Simulation summary

Task: estimate the PBEsol result for cubic CsLaTa₂O₆ in Fm3̄m (remark: without LO-TO splitting).
Answer: maximum zone-center phonon frequency (no LO-TO splitting) 753 cm⁻¹

Q: What does MACE-MPA-0 (machine-learned potential) give for tetragonal Mn₂RhAuSb₂ in P4̄m2 (remark: without LO-TO splitting)?
A: The maximum zone-center phonon frequency (no LO-TO splitting) is 186 cm⁻¹.

Task: estimate the HSE06 result for monoclinic TiNb₄ in C2/m (remark: without LO-TO splitting).
Answer: maximum zone-center phonon frequency (no LO-TO splitting) 192 cm⁻¹

Q: What does r²SCAN+D3(BJ) give for trigonal Sr₃Ga₃Ge₂TaO₁₄ in P321 (remark: without LO-TO splitting)?
A: The maximum zone-center phonon frequency (no LO-TO splitting) is 836 cm⁻¹.